Calculated properties

We ran HSEsol on the actinium phosphide AcP (No. 225) and found that its calculated minimum vertical gap between the valence and conduction bands is 0.57 eV and its theoretical density is 7.03 g/cc.

When Lu2Ni2Pb (P4/mbm) (no spin) is calculated with DFT-r2SCAN, the theoretical density is 11.76 g/cc, the cohesive energy per atom is 4.63 eV/atom and the electronic density of states at the Fermi level N(EF) is 0.58 per eV per atom.

We ran r2SCAN linear response on Sc2MnFeSi2 (Pmc21) (transition: Néel) and found that its energy width of the spin-wave dispersion from a linear-response (LR) calculation is 284 meV.

We ran DFT-r2SCAN on the ruthenium iridium gallium germanide RuIrGaGe2 (No. 116) and found that its average volume per atom is 15.4 Å³/atom.